substrate-free ZrO2 film 6 cation layers thick, cut parallel to the (100) plane of the monoclinic P21/c crystal, with 1 × (O replaced by NH) on each face per 28 Å² cell / HSE06 on r2SCAN+rVV10 geometries (remark: this method missed its lab check; sensitive to the arrangement of H; the k-mesh can miss a band edge) / E_vac − E_VBM(bulk) averaged over both surfaces: 7.01 eV
free-standing (111) slab of polar orthorhombic (Pca21) HfO2 with 2 cation layers, polar axis c, in-plane lattice relaxed, with areas as cut, bare, faces named by its polarization as cut / HSE06 on r2SCAN+rVV10 geometries (remark: not checked against measurements; the film left that phase as it relaxed, and what it became depends on the search; the k-mesh can miss a band edge) / ionisation potential at the positive polar surface: 8.25 eV / IP on the negative side of the polarization: 8.25 eV / electron affinity of the positive polar surface: 2.19 eV / electron affinity E_vac − EC on the side with negative bound polarization charge: 2.19 eV / theoretical band gap Eg (counting any surface states): 6.1 eV
substrate-free Hf0.5Zr0.5O2 film 7 cation layers thick, cut parallel to the (100) plane of the monoclinic P21/c crystal, Hf and Zr in alternate planes, bare / HSE06 on r2SCAN+rVV10 geometries (remark: this method missed its lab check; the k-mesh can miss a band edge) / bulk-based ionization potential (IP) of the surface with higher E_vac: 8.56 eV / ionisation energy I from bulk Ev at the face with lower E_vac: 8.31 eV